With PET-MAD-S 1.6 (machine-learned potential), we obtain for Rb2Ag2CdHgSe4 (C222) a bulk modulus of 25 GPa. Calculations on K₂Li₃AgV₂O₈ (P4̄, No. 81) with MACE-MPA-0+D3(BJ) (machine-learned potential) yield a bulk modulus of 58 GPa. Calculations on the cesium thallium arsenide Cs₂TlAs (P2₁/m, No. 11) with PBEsol yield a bulk modulus of 12 GPa. With MACE-MPA-0 (machine-learned potential), we obtain for Pt₅Cu₄ intermetallic (I4/mmm, No. 139) a bulk modulus of 193 GPa. Calculations on the niobium vanadium molybdenum silicide NbV₃Mo₂Si₂ (Pmm2, No. 25) with PBEsol yield a bulk modulus of 226 GPa. Calculations on Zr₂Rh₂SbAs (P4̄m2, No. 115) with GAM yield a bulk modulus of 126 GPa. Calculations on PdAuCu₃ intermetallic (C2/c, No. 15) with EAM (force field) yield a bulk modulus of 126 GPa. Calculations on Sc6Te3S2 (C2) with PBEsol yield a bulk modulus of 68 GPa. With PET-OMAD-S (machine-learned potential), we obtain for the strontium palladium arsenide Sr₂Pd₄As₃ (I4̄m2, No. 119) a bulk modulus of 92 GPa. With PET-OMAD-S (machine-learned potential), we obtain for Hf₃NbRh₁₂ intermetallic (Im3̄m, No. 229) a bulk modulus of 229 GPa. Calculations on V₆CoRh intermetallic (Pm3̄, No. 200) with r2SCAN yield a bulk modulus of 230 GPa. Calculations on Ni₃CoPt₂ intermetallic (Pm, No. 6) with PET-OMat-S (machine-learned potential) yield a bulk modulus of 199 GPa. With r2SCAN, we obtain for Hg₂GeSiP₄ (I4̄, No. 82) a bulk modulus of 80 GPa. Calculations on YScIrZn intermetallic (F4̄3m, No. 216) with PET-OMAD-S (machine-learned potential) yield a bulk modulus of 111 GPa. With SevenNet-l3i5 (machine-learned potential), we obtain for the titanium tantalum tungsten nitride TiTa₃W₂N₆ (P3m1, No. 156) a bulk modulus of 252 GPa. Calculations on Ag2Cu2TeO6 (C2/m) with PBEsol (remark: not the ground state) yield a bulk modulus of 54 GPa.